First-principles data

Crystal & Symmetry & Case & Method & Result \\
\hline
orthorhombic Fe$_{6}$Co$_{2}$Pt$_{3}$Ni & Amm2, No. 38 & +2.25% biaxial strain in the (100) plane & DFT-PBEsol & density of electronic states g(E) within roughly 0.4 eV on either side of the Fermi level 0.987 states/eV per atom; near-E$_{F}$ spin polarization -38.52 %; maximum atom-resolved spin moment 2.791 μB; average in-plane stress (σ$_{xx}$ + σ$_{yy}$)/2 (tensile > 0) 3.767 GPa \\
monoclinic CuGaSTe & Cc, No. 9 & - & WC & hole eff. mass (directional harmonic avg.) 0.189 m_e \\